Computed values

Within r²SCAN, Pr3Mn4Sn4 (011) (space group Immm) (outermost layer Pr, subsurface Mn and Sn) (remark: 4f moments left out) is found to have an on-site magnetic moment μ of the outermost Mn atoms of 4.15 μ_B.

Within r²SCAN, the (10-11) surface of Cu2Cr3GeS8 (space group R-3m) (ending in half a plane of Cr over Cu) is found to have an on-site magnetic moment μ of the outermost Cr atoms of 2.90 μ_B.